First-principles data

When a free-standing (001) slab of polar orthorhombic (Pca21) ZrO2 with 6 cation layers (1×2 slab, polar c axis, OH⁻ and H⁺ adsorbed on the positive and negative faces respectively (2 each), 2 Sc-for-Zr substitution and 1 O vacancy, counts per 53 Å² cell, dopants mid-slab) is calculated with LDA on r2SCAN+rVV10 geometries (remark: not checked against measurements; the doped film is only metastable; includes a lasting rearrangement of the host; includes a rearrangement of a face; sensitive to the arrangement of H; its sign can depend on which middle layer the dopants took), the ΔE_vac(doped) − ΔE_vac(undoped) with ΔE_vac taken as positive minus negative polar face is -1.31 eV.
When a Zn atom (bonded to 4 O; to 5 O without the defect; 3.26 Å from the defect) at interstitial H (charge +1; as a hydroxyl; nearest metals Ga at 2.3 Å, Ga at 2.4 Å, Zn at 2.5 Å, Zn at 2.6 Å and Ga at 3.1 Å) in a-InGaZnO (In:Ga:Zn = 1:4:1) is calculated with r²SCAN (remark: such values missed their lab check; a learned potential made the glass), the C_Q(⁶⁷Zn) is 24.7 MHz and the electric field gradient asymmetry parameter is 0.70.
We ran HSE on a Mg atom occupying an Al lattice site adjacent to a Si atom occupying an Al lattice site in θ-aluminum oxide (charge -1, spin 1/2, on the Al site with 4 O at a mean 1.77 Å and the Al site with 6 O at a mean 1.93 Å, about C1 symmetry, nucleus: Al with 4 O at 1.77 to 1.82 Å, 2.56 Å from the atom with the most spin) (remark: this charge is never the stable one; the isotropic part lacks core polarization) and found that its aluminum-27 A-tensor principal value closest to zero is 117 MHz, its ²⁷Al principal hyperfine constant Aii (middle in magnitude) is 118 MHz and its largest-magnitude principal component of A(²⁷Al) is 161 MHz.
We ran PBE0-D3(BJ)//ωB97X-D3(BJ) on the gas-phase protolysis SiCl4 + (CH3)2NNH2 → SiCl3NHN(CH3)2 + HCl (remark: the same calculation in ωB97M-V missed its lab check on activation energies) and found that its enthalpy of activation at 298 K (singlet pathway, from separated reactants) is 60.5 kJ mol⁻¹.